Within DFT-r2SCAN, In₃AlGaN₅ (Cm) (remark: doubtful: it includes the strain energy of another functional's geometry) is found to have an enthalpy of mixing ΔH_mix from the Cm end members In₃Ga₂N₅ and In₃Al₂N₅ of 0.810 meV per atom.